DFT results

Calculations on O vacancy near the amorphous Al2O3/amorphous In3GaZn2O8 interface (1.4 Å into the amorphous Al2O3 from interface 2, total charge 0, reaction: the O vacancy + H2 → 2 H on its cations) with r²SCAN (remark: one path at one site in one model; not checked against measurements) yield a ΔETS vs. neutral site + H2(g) of 1.43 eV and a formation energy of the final state from the neutral site and gas-phase H2 of -0.86 eV. Calculations on an O vacancy near the interface of amorphous HfO2 on amorphous InGaZn4O7 (0.6 Å into the amorphous InGaZn4O7 from interface 1, total charge 0, reaction: the O vacancy + H2 → 2 H on its cations) with r²SCAN (remark: one path at one site in one model; the H2 is bound to the site; not checked against measurements) yield a ΔETS vs. neutral site + H2(g) of 1.21 eV. With RPBE, we obtain for a regular Si-Ge bond near the interface of SiO2 on Ge(001) (0.2 Å into the amorphous SiO2 from interface 2, total charge 0, reaction: Si-Ge + H2 → Si-H + H-Ge) (remark: one path at one site in one model; not checked against measurements) a ΔETS vs. neutral site + H2(g) of 2.38 eV and a formation energy of the final state from the neutral site and gas-phase H2 of 1.33 eV. Calculations on a regular Si-Si bond near the interface of SiO2 on Si(001) (0.2 Å into the amorphous SiO2 from interface 2, total charge 0, reaction: Si-Si + H2 → Si-H + H-Si) with HSE (remark: one path at one site in one model; a route with other bond changes is lower; not checked against measurements) yield a ΔETS vs. neutral site + H2(g) of 2.86 eV. Calculations on O vacancy near the amorphous HfO2/amorphous In3GaZn2O8 interface (0.0 Å into the amorphous HfO2 from interface 2, total charge 0, reaction: the O vacancy + H2 → 2 H on its cations) with HSE (remark: one path at one site in one model; may include a change elsewhere in the stack; not checked against measurements) yield a ΔETS vs. neutral site + H2(g) of 0.96 eV and a formation energy of the final state from the neutral site and gas-phase H2 of 0.15 eV. Calculations on a regular Al-O bond near the interface of amorphous Al2O3 on amorphous InGaZn4O7 (1.3 Å into the amorphous Al2O3 from interface 2, total charge 0, reaction: Al-O + H2 → Al-H + H-O) with HSE (remark: one path at one site in one model; more than one step, with one saddle converged; not checked against measurements) yield a ΔETS vs. neutral site + H2(g) of 2.88 eV.